DD-r2SCAN + one-dimensional multiphonon theory with HSE06 coupling gives the vacancy–Mn complex (V_Ga–Mn_Ga) in GaN (total spin moment of 2 μB in the -1 charge state and 3 μB in the -2 charge state) (remark: the spin is unsure; may be a broken-symmetry spin state; from an extrapolated curve; other routes probably dominate; depends on where the coupling is taken; such values missed their lab check badly, and real capture can be far faster) a direct non-radiative multiphonon capture cross-section for holes at 300 K, defect initially in charge state -2 of 6.4e-22 cm². rev-vdW-DF2 predicts that adsorbed MoCl on Si-terminated tetragonal MoSi2(112) (remark: this method missed its lab check) has a formation energy relative to Mo(s), HCl(g) and H2(g) of -1.42 eV. a collision-limit estimate on ωB97M-V//PBE0-D3(BJ) predicts that the gas-phase reaction ZrCl3(SH) → ZrCl3 + SH (remark: not checked against measurements) has a log10 of the upper limit to the high-pressure-limit rate constant (s⁻¹) at 200 °C of -22.3, a log10 of the upper limit to the high-pressure-limit rate constant (s⁻¹) at 300 °C of -15.5 and a log10 of the upper limit to the high-pressure-limit rate constant (s⁻¹) at 400 °C of -10.7. r2SCAN+rVV10 on rescaled rev-vdW-DF2 geometries predicts that the NiSi(010) slab with one Br atom substituted at the Si site 3.3 Å below its Ni/Si-terminated surface (b < a < c setting) (remark: the same calculation in rev-vdW-DF2 missed its lab check on pure metals) has a Br_Si defect formation energy with chemical potentials fixed by gas-phase HBr minus ½ H2 for Br and the elemental solid for Si of 3.46 eV and an energy of segregation from the corresponding site 5.0 Å deep to this site (negative if favorable) of -0.03 eV.